DFT results

Task: estimate the r2SCAN+rVV10 result for CaY2Te4 [P2/m] (at 300 K).
Answer: cubic anharmonic force as a percentage of the harmonic force at classical thermal displacements 19, percent of heat-carrying phonon scattering due to four-phonon processes 7 and wave-like tunneling share of κ_L in percent 2

Q: What does DFT (r2SCAN) give for Sr(AsF6)2 [No. 122]?
A: The mean phonon frequency ⟨ω⟩ for Sr atoms is 132 cm-1, the mean phonon frequency ⟨ω⟩ for As atoms is 346 cm-1 and the mean phonon frequency ⟨ω⟩ for F atoms is 345 cm-1.

Q: What does DFT (r2SCAN) give for CaSnO3 [Cmcm] (at 600 K)?
A: The median speed of the phonons responsible for heat conduction along the easiest heat-flow direction is 3.5 km s⁻¹ and the median relaxation time τ of the heat carriers in the direction of maximum thermal conductivity is 2.2 ps.

Q: What does DFT (r2SCAN) give for Sr2ZnS3 [No. 62] (at 300 K)?
A: The lattice thermal conductivity along the a axis within a single 100 nm grain is 1.3 W/m-K, the b-axis κ_ph within one 100 nm crystallite is 2.4 W/m-K and the single-grain lattice thermal conductivity κ_l (c axis, 100 nm grain) is 1.1 W/m-K.